Simulation summary

When gaseous GaMe2(OH2)⁻ (in loosely held pieces, anion of: aquadimethylgallium) is calculated with ωB97M-V//ωB97X-D3(BJ), the ground-state multiplicity is 1.
We ran LDA on an antiparallel bilayer of PtSe2 on SnS2 in AbC BaC stacking (sites lettered from the bottom, anions in capitals, strained to a common lattice) (remark: not checked against measurements; rough, as the gap is nearly or fully closed) and found that its valence band maximum with respect to the top-surface vacuum level is -5.787 eV and its CB edge position vs. top vacuum level is -5.670 eV.